r2SCAN predicts that Sc$_2$PtCu$_2$ (I4/mmm) (ε = -2.4% along [110], all other strain components zero) has an electronic density of states near the Fermi level (within about 0.2 eV) of 0.351 states/eV per atom, a strain-induced change in total energy of 6.924 meV atom⁻¹ and a uniaxial stress σ (positive in tension) of -5.921 GPa.